r²SCAN+rVV10 run on clean monoclinic HfO2(-111) surface, B atom (in B2H6; bonded to 3 H, and to O of the surface) of reacted B2H6 (rearranged), areal coverage of 0.76 per square nanometer (remark: other products may be lower) finished: length of the shortest boron–hydrogen bond = 1.19 angstrom, length of the longest boron–hydrogen bond = 1.44 angstrom, r(B_ads–O_surf) = 1.39 angstrom, height relative to the topmost heavy atom of the surface before adsorption = 1.3 angstrom
B2GP-PLYP-D3(BJ)//ωB97X-D3(BJ) run on gaseous GaMe3(PH3), name: trimethyl(phosphine)gallium (remark: not checked against measurements) finished: IE_v = 8.94 eV, adiabatic ionization energy (AIE) = 7.90 eV
ωB97M-V//ωB97X-D3(BJ) run on the gas-phase dissociative electron attachment e⁻ + SnS → Sn + S⁻ (remark: not checked against measurements; an atom's spin-orbit lowering may be too small) finished: reaction threshold energy from thermochemistry at 0 K = 2.65 eV
PBEsol run on a-SiO2 (4.1 OH/nm²), band of the O-H stretch of hydrogen-bonded OH bonded to Si (one mode per cell) at the reacting site before the step O-H* + (O)2HfCl2* → (O)3HfCl* + HCl (earlier: HfCl4 binds at O-H and loses Cl as HCl, then the grafted group loses Cl as HCl to another O-H), cell covering 1.5 square nanometres (remark: not checked against measurements; one small patch, and a learned potential made the glass) finished: infrared intensity per cell for polarization perpendicular to the surface = 160 km/mol
vdW-DF2 run on GaMe3 adsorbed on bare Rh(111), coverage 1.01 per nm², reacted: split into GaCH3 (on Rh) and 2 × CH3 (on Rh), 2 Ga-C bonds opened finished: shortest bond from adsorbate Ga to surface Rh = 2.52 angstrom
r2SCAN run on InGaZnO4 in a low-density amorphous state at 4.75 g/cm³, O atom (bonded to 2 In and 1 Zn; 2.62 Å from the defect) at interstitial H (charge +1; as a hydroxyl; nearest metals In at 2.6 Å, In at 2.6 Å, Ga at 2.8 Å, Zn at 3.4 Å and In at 3.5 Å) (remark: not checked against measurements; a learned potential made the glass; without the cell's charged background, about 0.2 eV higher per unit of positive charge; with the core hole its sign may differ) finished: initial-state O 1s core-level binding energy shift relative to the O average in the defect-free film = -0.29 eV, O 1s binding energy shift in the initial-state approximation, relative to the same atom without the defect = 0.09 eV
r2SCAN run on a stack of amorphous HfO2 between Pt(111) electrodes, interface 2 (remark: one small model of the interface) finished: electrode/dielectric interfacial bond density, Pt (electrode) to Hf (oxide) = 6.9 per nm², mean interfacial bond length d(Pt-Hf), electrode to oxide = 3.03 angstrom, electrode/dielectric interfacial bond density, Pt (electrode) to O (oxide) = 5.9 per nm², mean interfacial bond length d(Pt-O), electrode to oxide = 2.11 angstrom
ωB97M-V//ωB97X-D3(BJ) run on gas-phase DEA reaction WF(OH) + e⁻ → W(OH)⁻ + F (remark: not checked against measurements; a ground state's spin is unsure) finished: reaction threshold energy from thermochemistry at 0 K = 5.57 eV
LDA run on Gd-doped m-ZrO2 (P21/c), 6.25 cat% Gd, with 1.56% compensating O vacancies, εxx = εyy = -1% referred to the polar phase's (001) plane, this phase's own lowest-energy orientation, one SQS realization, Zr30Gd2O63 (remark: not checked against measurements) finished: total energy difference with respect to the Pca2_1 ferroelectric film = -12.1 meV per formula unit
ωB97X-D3(BJ) run on formation of W(C2H5)I(CO)5 from W(CO)5 and CH3CH2I by gas-phase oxidative addition finished: carbon–iodine distance across the broken bond in the product = 4.90 angstrom, MBO(C···I) for the cleaved bond in the product = 0.04, r(W–C) for the bond formed in the product = 2.35 angstrom, W–C Mayer bond order in the product (new bond) = 0.76, r(W–I) for the bond formed in the product = 2.79 angstrom, W–I Mayer bond order in the product (new bond) = 0.77
HSE06 on r²SCAN+rVV10 geometries run on Ba-doped polar orthorhombic ZrO2 (Pca2₁) with Ba on 3.12% of cation sites and charge-compensating vacancies on 1.56% of O sites, (111)-oriented film at +1% biaxial strain, single Zr31BaO63 special quasirandom structure (remark: not checked against measurements) finished: computed E_gap (counting any defect levels) = 5.3 eV
B3LYP-D4/C-PCM run on third transition state in the aqueous cleavage of the Ge-Ge bond of GeH(OH)2-GeH3 (a cluster model of germanium) by OH⁻, 3 further explicit waters, etchant at 1 mol/L, associative path; at this point: H transfer finished: r(Ge–Ge_leaving) = 4.219 angstrom, imaginary frequency magnitude = 1367 cm^-1
B2GP-PLYP-D3(BJ)//ωB97X-D3(BJ) run on gas-phase dissociative ionization e⁻ + MoCpCl(CO)3 → MoCpCl(CO)2 + CO⁺ + 2 e⁻ (remark: not checked against measurements; a ground state's spin is unsure) finished: reaction threshold energy from thermochemistry at 0 K = 15.36 eV
r²SCAN-D4//PBE0-D3(BJ) run on the gas-phase reaction [Zr(SH)4]2 → 2 Zr(SH)4 (remark: not checked against measurements) finished: ΔH_298K of dissociation = 123.1 kJ/mol
transition-state theory on rev-vdW-DF2//r²SCAN+rVV10 run on amorphous Si3N4 with 4.3 NH2 and 4.3 NH per nm², reaction N-H* + Mo(MeCp)(CO)2(NO) → N-Mo(CO)2(NO)* + MeCpH (Mo(MeCp)(CO)2(NO) = dicarbonyl(methylcyclopentadienyl)(nitrosyl)molybdenum) at a full inhibitor layer of acetic acid (bound by AcOH + NH2* → C2H3O2* + NH3; 4.3 per nm²), less one molecule per cell,, 1.16 nm² cell, gas at 10 Pa (remark: not checked against measurements; its edge-sharing tetrahedra may be unusually reactive; one patch of a glass that a learned potential made; the slab has a lower form; with estimated vibrations) finished: log10 of the first-order rate constant for reaction of the adsorbed species, in s⁻¹, at 250 °C = -10.3
r²SCAN+rVV10 run on isolated K atom on suspended single-layer h-BN with a V_B defect whose 3 nearest-neighbour atoms are replaced by O, adatom at its binding site finished: Bader charge on the K atom = 0.26 e, m_Hirshfeld(K) = 0.66 Bohr magnetons, total magnetic moment = 1 Bohr magnetons, distance of closest approach between K and O atoms = 2.82 angstrom
scalar-relativistic LDA run on isolated neutral Se–Pd atom pair, lowest unrestricted SCF solution located (remark: unlike r2SCAN's) finished: difference between the numbers of majority- and minority-spin electrons at 0.3 Å = 2, difference between the numbers of majority- and minority-spin electrons at 0.4 Å = 0.00, difference between the numbers of majority- and minority-spin electrons at 1 Å = 0.00
r²SCAN ΔSCF run on monoclinic HfO2(010) sandwiched between TiN(001) electrodes with an excess of 3.7 O atoms/nm², added Al atom (bonded to 1 O at 1.84 Å and 5 N at 2.03 to 2.28 Å; in the electrode's outer plane) at Al on Ti's site (in the electrode's outer plane) in a stack (remark: atoms' shifts narrowly missed their lab check; one small model of the interface; the oxide's binding energies are probably too high) finished: Al 2p XPS peak position in binding energy (EF = 0, calibrated to one measured peak) = 74.55 eV
HSE06-D3(BJ)//r²SCAN+rVV10 run on α-AlF3(01-12) at its fivefold site, reaction Al* + 3 F* + 2 HCOOH(g) → Al vacancy + AlF(HCOO)2(g) + 2 HF(g) at a top Al atom (originally bonded to 5 F), 1.92 nm² cell (remark: r2SCAN+rVV10 missed its lab check on which materials etch) finished: energy of the overall reaction per atom removed = 5.01 eV
r²SCAN+rVV10 run on amorphous Al3O3N, reaction Al-N + H2O → Al-OH + H-N of one molecule with one Al-N bond, at one 1.87 Å bond picked for a low transition state, with the attacked Al bonded to 3 O and 1 N, and the leaving N to 4 Al at angles of 87°, 116° and 129° to the bond, in the product (remark: a learned potential made the glass; other bonds change too; the attacked bond doesn't fully break) finished: d(Al–N) between the attacked and leaving atoms = 1.94 angstrom, distance of the molecule's oxygen atom from the attacked aluminum atom = 2.23 angstrom, distance between the attacking molecule's oxygen and the transferring hydrogen = 2.04 angstrom, N···H distance (leaving atom to transferred atom) = 1.03 angstrom
transition-state theory on RPBE//r²SCAN+rVV10 run on F-terminated Si(100)-(2×1) (one F per dimer atom), etch step F2(g) → F (on a further Si and a further Si) + F (on the site's neighbour Si), with the surface's Si-Si parted (the first reaction of F2 near the C-Si back bond of (*Si)2(*SiF)CF; C in place of the reacting Si atom), computational cell spanning 1.18 nm² in the surface plane (remark: r2SCAN+rVV10 missed its lab check on barriers; another bond may react more easily) finished: common logarithm of the rate in s⁻¹ per empty site for crossing the barrier from the gas at 1 Torr and 25 °C = -3.7, common logarithm of the rate in s⁻¹ per empty site for crossing the barrier from the gas at 1 Torr and 250 °C = -0.7, common logarithm of the rate in s⁻¹ per empty site for crossing the barrier from the gas at 1 Torr and 600 °C = 1.0
LDA on rescaled PBEsol geometries run on Ir (iridium) (No. 225), (5 -1 1) face, vicinal to (100), no surface reconstruction (remark: not checked against measurements) finished: work function = 5.7 eV
PBEsol run on diffusion of O along the (11-21)[1-100] symmetric tilt GB in hcp Ru (remark: the same calculation in r2SCAN missed its lab check) finished: segregation energy referenced to the solute's lowest-energy site in bulk Ru (negative values favor segregation) = -0.63 eV
r²SCAN+rVV10 run on La-doped polar orthorhombic Hf0.75Zr0.25O2 (Pca2₁) with La on 12.5% of cation sites and charge-compensating vacancies on 3.12% of O sites, σ = 0, single SQS configuration, Hf21Zr7La4O62 finished: O effective coordination number = 3.2, d_mean(O), bond length = 2.140 angstrom
scalar-relativistic MP2 run on isolated neutral Al–Hf atom pair, state: lowest found, energy reference: free atoms (remark: not checked against measurements) finished: pair potential V(r) at r = 0.7 Å = 425.1 eV, pair potential V(r) at r = 0.8 Å = 265.6 eV
optB88-vdW//rev-vdW-DF2 run on layer of adsorbed NH2 on N-terminated ε-TaN(10-11), 1.12 nm² of surface per periodic cell (remark: not checked against measurements) finished: E_form per adsorbate (mean, 0.9 nm⁻², reference states NH3(g), H2(g)) = -2.02 eV, E_form per adsorbate (mean, 3.6 nm⁻², reference states NH3(g), H2(g)) = -1.98 eV, E_form per adsorbate (mean, 7.1 nm⁻², reference states NH3(g), H2(g)) = -1.54 eV, E_form per adsorbate (mean, 8.9 nm⁻², reference states NH3(g), H2(g)) = -1.29 eV, E_form per adsorbate (mean, 9.8 nm⁻², reference states NH3(g), H2(g)) = -1.15 eV, E_form per adsorbate (mean, 10.7 nm⁻², reference states NH3(g), H2(g)) = -1.00 eV
rev-vdW-DF2 run on CHCCH adsorbed on the Mo(321) surface finished: net charge of the adsorbed species by Bader analysis = -1.52 e, work function shift on adsorption at 1 adsorbate per 1.11 nm² = -0.07 eV, maximum harmonic vibrational wavenumber of the adsorbate = 3044 cm^-1
LAK + Boltzmann transport with a constant mean free path run on CuAuSn (I4/mmm), r2SCAN structure (remark: the same calculation in r2SCAN missed its lab check) finished: Hall carrier concentration nH at 295 K (from the magnitude of the mean RH) = 9.86 ×10²² cm⁻³, 295 K Hall mobility per nm of MFP = 0.572 cm²/Vs
r²SCAN+rVV10 run on parallel bilayer of PtSe2 on HfSe2 with its upper layer shifted 5/12 of the cell's long diagonal from AbC CaB stacking, sites lettered from the bottom, anions in capitals, strained to a common lattice, AbC AbC is at 1/3 (remark: not checked against measurements) finished: ΔE relative to AbC AbC stacking = 13.91 meV per unit cell, d_int (distance between the layers' facing atomic planes) = 3.134 angstrom, electrostatic potential offset between vacuum plateaus (top minus bottom) = -40.4 mV
r²SCAN+rVV10 with PBEsol's Born charges and ε∞ run on anatase-phase TiO2/GeO2 superlattice with (100) interfaces, 1 and 1 cation planes in turn, stress-free, space group P21/m, the ideal anatase cell's axes, single domain at 0 K and fixed strain (remark: this method missed its lab check) finished: mean static relative permittivity = 19.9, ε⊥(ω = 0) normal to the layers = 19.9, static k-value in the a direction = 19.9, b-axis static k value = 27.0, c-axis static dielectric constant = 12.8
r²SCAN on PBEsol geometries run on TiSi2 (titanium disilicide) (No. 63), random vacancies on the Si sublattice, Si-site fraction 9%, overall site fraction 6.1/100 finished: electronic density of states at the Fermi energy, N(EF) = 0.37 states/(eV atom)
ωB97M-V//ωB97X-D3(BJ) run on gas-phase reaction RhF(NH2)⁻ → RhF⁻ + NH2 (remark: not checked against measurements; a ground state's spin is unsure) finished: ΔE of dissociation at 0 K = 3.57 eV